r²SCAN+rVV10 gives MoF6 adsorbed on monoclinic HfO2(001) after amination to coverages of 3.8 nm⁻² bridging NH2 and 3.8 nm⁻² bridging OH (cell footprint 1.06 nm²) (remark: not checked against measurements; includes a surface proton's move; the slab has a lower form) a molecular adsorption energy (negative if bound) of -1.52 eV.

HSE06-D3(BJ)//r²SCAN+rVV10 gives H2 adsorbed on Cu2O(100) with 5.6 bridging OH per nm² (a model of copper's native oxide), carrying the product of Ru(cymene)(chd) → C16H21Ru* + H* (by C-H scission, and then H2O leaves to the gas, taking the surface's OH with it) (cell footprint 1.43 nm²) (remark: not checked against measurements; the precursor's own reaction is doubtful) a molecular adsorption energy (negative if bound) of -0.12 eV.

rev-vdW-DF2//r²SCAN+rVV10 predicts that bis(acetylacetonato)dicarbonylruthenium adsorbed on a full inhibitor layer of bis(dimethylamino)dimethylsilane (bound by SiMe2(NMe2)2 → SiC4H12N* + C2H6N*; 1.1 per nm²), less one molecule per cell, on bare TiN(100) (1.78 nm² cell) (remark: not checked against measurements) has a molecular adsorption energy (negative if bound) of -3.48 eV.

ωB97M-V//r²SCAN+rVV10 predicts that Mo(CO)6 adsorbed on low-cristobalite SiO2(101) carrying 4.9 single (non-geminal) silanols per nm² (cell footprint 1.63 nm²) (remark: not checked against measurements) has a molecular adsorption energy (negative if bound) of -0.57 eV.